Simulation summary

ωB97M-V//ωB97X-D3(BJ) gives the gas-phase dissociative electron attachment e⁻ + SiHBr2I → SiHBr2 + I⁻ (remark: not checked against measurements) a thermochemical threshold energy at 0 K of 0.11 eV. B2GP-PLYP-D3(BJ)//ωB97X-D3(BJ) gives the gas-phase dissociative electron attachment e⁻ + Ti(SH)3 → Ti(SH)2⁻ + SH (remark: not checked against measurements; a ground state's spin is unsure; spin-contaminated) a thermochemical threshold energy at 0 K of 2.26 eV. ωB97M-V//ωB97X-D3(BJ) predicts that ion-pair production in the gas phase (e + Mo(CO)2(PF3) → Mo(CO)2⁺ + PF3⁻ + e) (remark: not checked against measurements; far from the other functionals) has a thermochemical threshold energy at 0 K of 9.30 eV. ωB97M-V//ωB97X-D3(BJ) predicts that the gas-phase ion-pair formation e⁻ + ICl2 → ICl⁺ + Cl⁻ + e⁻ (remark: not checked against measurements) has a thermochemical threshold energy at 0 K of 7.19 eV.